We ran HSE06 + spin-orbit coupling on the In0.25Al0.5Ga0.25N/In0.125Al0.75Ga0.125N heterojunction, (0001) orientation, at the in-plane lattice constant of GaN and found that its conduction band offset (In0.125Al0.75Ga0.125N relative to In0.25Al0.5Ga0.25N) is 0.667 eV, its computed band gap of In0.25Al0.5Ga0.25N is 2.932 eV and its computed band gap of In0.125Al0.75Ga0.125N is 4.084 eV. When the CdSe0.875S0.125/Mg0.1875Cd0.8125Se heterojunction, (001) orientation, at the in-plane lattice constant of ZnTe is calculated with HSE06 + spin-orbit coupling, the conduction band offset (Mg0.1875Cd0.8125Se relative to CdSe0.875S0.125) is 0.207 eV, the valence band offset (CdSe0.875S0.125 relative to Mg0.1875Cd0.8125Se) is 0.089 eV, the computed band gap of CdSe0.875S0.125 is 1.444 eV and the computed band gap of Mg0.1875Cd0.8125Se is 1.740 eV. When the AlSb0.375As0.625/GaSb0.5As0.5 heterojunction, (001) orientation, at the in-plane lattice constant of InP is calculated with HSE06 + spin-orbit coupling, the conduction band offset (GaSb0.5As0.5 relative to AlSb0.375As0.625) is -0.285 eV, the valence band offset (AlSb0.375As0.625 relative to GaSb0.5As0.5) is -0.497 eV, the computed band gap of AlSb0.375As0.625 is 1.523 eV and the computed band gap of GaSb0.5As0.5 is 0.741 eV. When the Ga0.5In0.5As/InP heterojunction, (110) orientation, at the in-plane lattice constant of In0.6875Al0.3125As is calculated with HSE06 + spin-orbit coupling, the conduction band offset (InP relative to Ga0.5In0.5As) is 0.319 eV, the valence band offset (Ga0.5In0.5As relative to InP) is 0.434 eV, the computed band gap of Ga0.5In0.5As is 0.463 eV and the computed band gap of InP is 1.216 eV.